According to r2SCAN, stannite-type Cu2HgGeS4 has a B/G of 2.64, a longitudinal speed of sound of 4.57 km/s, a transverse elastic wave velocity vt of 2.30 km/s, an average sound speed v_avg of 2.58 km/s, a Debye temperature of 283 K and a minimum phonon thermal conductivity of 0.69 W m⁻¹ K⁻¹.
According to r2SCAN, ordered Zr0.5Ti0.5Si [Pmn21] has an imaginary dielectric function ε2 (interband only) at 3 eV of 13 and an imaginary dielectric function ε2 (interband only) at 5 eV of 12.
According to r2SCAN+U, GeWF6 [R-3] has a ρ_calc of 5.11 g/cm3.
According to r2SCAN+U, MnVF4 [P21/c] has an electron effective mass along a direction 3° from [101] of 0.55 m_0 and a me* perpendicular to that axis of 0.59 m_0.